Simulation summary

With DFT-HSE06, we obtain for oxygen interstitial close to the SiO2/Si3N4 interface (within amorphous Si3N4, 0.5 Å off interface 1, attached to 2 Si in charge state q = +1, to 2 Si in charge state q = -2) (remark: one site in one model; the glass itself may hold the carrier; this method missed its lab check) a (+1/0) charge transition level above the VBM of amorphous Si3N4 of 0.29 eV, a trap depth below the conduction band of amorphous Si3N4, +1/0 transition of 4.15 eV, a (+1/0) charge transition level above the VBM of amorphous SiO2 of 2.71 eV and a trap depth below the conduction band of amorphous SiO2, +1/0 transition of 4.76 eV.